Calculated properties

Q: What does r2SCAN+rVV10 give for Nb2Se9 [P-1]?
A: The Se–Se nearest-neighbor distance is 2.32 angstrom and the dNN(Nb–Se) is 2.63 angstrom.

Q: What does DFT-r2SCAN give for the (11-20) face of Sr₃In(BO₃)₃ [R-3, #148] (top layer SrO, then Sr)?
A: The surface energy per unit area is 0.98 J/m^2.

Task: estimate the DFT-HSE06 result for In substituting for Cd in CdGeAsP [Cc, #9] (remark: further charges may be stable).
Answer: charge-state transition level (+/0) referenced to the VBM 1.03 eV and charge-state transition level (+/0) under the CBM 0.00 eV

Task: estimate the DFT-HSE06 result for Nᵢ diffusion in zincblende zinc selenide (neutral charge state, unpaired electrons: 1).
Answer: migration energy (Em) for three-dimensional transport 1.37 eV

Task: estimate the r2SCAN+rVV10 with HSE06 band edges result for C substituting for O in α-platinum dioxide [P6₃mc, #186] (Wyckoff site 2b, x = 1/3, y = 2/3, z = 0.39) (remark: further charges may be stable).
Answer: number of singly occupied orbitals in the 0 charge state 0.00 and number of singly occupied orbitals in the -1 charge state 1

Task: estimate the r2SCAN+rVV10 with HSE06 band edges result for F substituting for S in CuScSb₂S₅ [Cmc2₁, #36] (4a site (0, 0.15, 0.43), most favorable growth conditions for the defect).
Answer: formation energy in the +1 charge state with the Fermi level at the valence band maximum 0.47 eV, formation energy in the 0 charge state with the Fermi level at the valence band maximum 1.79 eV and formation energy in the -1 charge state with the Fermi level at the valence band maximum 2.76 eV

Task: estimate the DFT-r2SCAN result for Mg on In's site next to Mg on In's site in bixbyite In2O3 [Ia-3] (remark: the host may rearrange around Mg_In–Mg_In(+1)).
Answer: charge-state transition level (+/0) referenced to the VBM 0.01 eV

Task: estimate the r2SCAN with HSE06 band edges result for F substituting for S in lithium orthothioborate [Pnma, #62] (4c site (0.3, 0.25, 0.16), most favorable growth conditions for this defect).
Answer: defect formation energy with EF halfway between the VBM and CBM 1.68 eV